First-principles data

amorphous Al₂O₃ bearing 7.2 fluorine atoms per square nanometer, surface Al atom (bonded to F and 4 O, and to P of the adsorbate; 1.8 Å below the adsorbate-free surface's top heavy atom) beside intact adsorbed PH3, at a coverage of 0.90/nm²
functional: r2SCAN ΔSCF on r2SCAN+rVV10 geometries
remark: its lab check passed, but had no case like this; one small patch, and a learned potential made the glass; the surface is metastable, as it has a lower form; its calibration, in a metal, may not carry over
Al 2p3/2 BE (vs. E_vac of the adsorbate-free surface, one-point calibration to experiment): 81.72 eV